Computed values

sulvanite-type copper tantalum selenide was studied in HSE06, where its volume equals 23.8 Å³ per atom. KP3O8 [#147] was studied in HSE06, where its computed least direct gap equals 7.44 eV. CrRbH3 [#194] was studied in r2SCAN+rVV10, where its density equals 2.93 g/cm³ and its cohesive energy equals 2.47 eV/atom. Within r2SCAN, zirconium tungstate [#164] is found to have a net moment of 0.00 μB per atom. NbCaO3 [#2] was studied in r2SCAN, where its energy of formation equals -3.02 eV per atom. BaCsCl3 [#74] was studied in r2SCAN+rVV10, where its net moment equals 0.00 μB per atom. Within r2SCAN, NiAg2Ba2O2Se2 [#139] is found to have a net moment of 0.00 μB per atom. V4SeS3 [#194] was studied in r2SCAN, where its largest atomic moment equals 2.29 μB, its magnetisation equals 0.00 T and its lead of parallel spins over the best other order equals -311 meV per magnetic atom.